Within optB88-vdW//r2SCAN+rVV10, the reaction Mo(MeCp)(CO)2(NO) → Mo(MeCp)(CO)2* + NO* (Mo(MeCp)(CO)2(NO) = dicarbonyl(methylcyclopentadienyl)(nitrosyl)molybdenum) on bare (110) face of molybdenum (1.12 nm² supercell) (remark: r2SCAN+rVV10 missed its lab check on barriers; the adsorbed molecule has a nearly broken bond) is found to have an activation barrier relative to the adsorbed state of 1.61 eV. The ligand transfer F* + SiCl2(CH3)2 → Cl* + SiFCl(CH3)2, which hands Cl to a top Al atom (originally bonded to 2 O and 2 F) on fluorinated alpha-Al$_{2}$O$_{3}$(0001), 10.2 F/nm² (1.37 nm² surface cell) was studied in r2SCAN+rVV10 (remark: the starting site has a lower form), where its ΔZPE of activation from the adsorbed state equals 0.00 eV, its zero-point correction to the apparent activation barrier, measured from the separated reactants equals 0.02 eV, its zero-point vibrational energy correction to the adsorption energy before reaction equals 0.02 eV and its difference in zero-point vibrational energy between the separated products and the separated reactants equals 0.00 eV. the gas-phase reaction PH2(OiPr) → PH2(OH) + propene was studied in CCSD(T)//PBE0-D3(BJ) (remark: not checked against measurements), where its ΔrH(298 K) equals 70.6 kJ mol⁻¹. The Cu$_{\mathrm{Ti}}$ defect in rutile titanium dioxide (space group P4$_{2}$/mnm, #136) (charge -2, spin 1/2, about C2h symmetry, nucleus: O with 2 Ti at 1.85 Å and 1 Cu at 2.09 Å, 2.09 Å from the atom with the most spin, mean of 2 alike) was studied in r2SCAN on HSE06 geometries, where its nuclear quadrupole coupling constant of ¹⁷O equals -1.86 MHz and its Voronoi atomic spin population ρ equals 0.011 electrons. Within r2SCAN-D4//ωB97X-D3(BJ), the gas-phase dissociative ionization e⁻ + CH2SiH3 → SiH2CH2 + H⁺ + 2 e⁻ (parent molecule: silylmethyl radical) (remark: not checked against measurements) is found to have a thermodynamic energy threshold E$_{thr}$ at 0 K of 16.12 eV. Within transition-state theory on r2SCAN+rVV10, the reaction ethanedithiol → C2H5S2* + H* (by C-H scission; ethanedithiol = 1,2-ethanedithiol) on bare (0001) face of ruthenium (A = 1.01 nm², P = 10 Pa) (remark: this method missed its lab check on sticking probabilities; with estimated vibrations) is found to have a log10(net TOF / s⁻¹) at 150 °C, without competing reactions of 4.4, a log10(net TOF / s⁻¹) at 250 °C, without competing reactions of 4.4, a log10(net TOF / s⁻¹) at 350 °C, without competing reactions of 4.3 and a log10(net TOF / s⁻¹) at 450 °C, without competing reactions of 4.3. The Al$_{\mathrm{Hf}}$ defect in monoclinic hafnium oxide (charge 0, spin 1/2, about C1 symmetry, nucleus: O with 3 Hf at 2.04 to 2.17 Å, 2.74 Å from the atom with the most spin) was studied in r2SCAN on HSE06 geometries (remark: a lower, rearranged state exists), where its nuclear quadrupole coupling constant of ¹⁷O equals 1.14 MHz and its Voronoi atomic spin population ρ equals 0.054 electrons. the gas-phase dissociative ionization e⁻ + Sb(SH) → Sb + SH⁺ + 2 e⁻ was studied in r2SCAN-D4//ωB97X-D3(BJ) (remark: not checked against measurements), where its thermodynamic energy threshold E$_{thr}$ at 0 K equals 12.81 eV. A C atom (bonded to 3 H and C; one of 4 alike) of intact adsorbed Hf(NEtMe)4 on dried amorphous SiO2, with strained, exposed Si and 1.4 free OH per nm² (coverage 0.69 per nm²) was studied in r2SCAN ΔSCF on r2SCAN+rVV10 geometries (remark: not checked against measurements; one small patch, and a learned potential made the glass; the surface is metastable, as it has a lower form; at best metastable, as a reacted form is lower), where its C 1s core-level shift (CLS) relative to the C atom with 3 H and one C as nearest neighbors in the free Hf(NEtMe)4 molecule equals 0.11 eV, its initial-state part of the C 1s shift (relative to C bonded to 3 H and C in gaseous Hf(NEtMe)4) equals 0.71 eV and its final-state (screening) part of the C 1s shift (relative to C bonded to 3 H and C in gaseous Hf(NEtMe)4) equals -0.60 eV. Within r2SCAN+rVV10, w-AlN:Sc with Sc at 25% of cation sites ((0001) film, biaxial strain ε = -1%, one Al$_{36}$Sc$_{12}$N$_{48}$ quasirandom cell, no domain walls) (remark: not checked against measurements) is found to have a d$_{33}$,f along the film normal of 7.10 pm/V. Within HSE06, V$_{\mathrm{N}}$-H$_{\mathrm{i}}$ in AlN (aluminum nitride) (charge +1, spin 1/2, about C1 symmetry, nucleus: Al with 3 N at 1.85 to 1.89 Å, with the most spin) (remark: this charge is never the stable one; the isotropic part lacks core polarization) is found to have a smallest-magnitude principal value of the ²⁷Al hyperfine tensor of 216 MHz, an intermediate-magnitude principal component of A(²⁷Al) of 218 MHz and a principal ²⁷Al hyperfine coupling of largest magnitude of 285 MHz. the tetragonal polymorph of ZrO$_{2}$ (P42/nmc) with germanium replacing 3.12% of the host cations (zero pressure, one Zr$_{31}$GeO$_{64}$ SQS) was studied in r2SCAN+rVV10 (remark: not checked against measurements), where its shortest axis of the pseudocubic unit cell equals 5.077 Å, its intermediate pseudocubic lattice constant equals 5.077 Å and its longest pseudocubic lattice parameter equals 5.195 Å.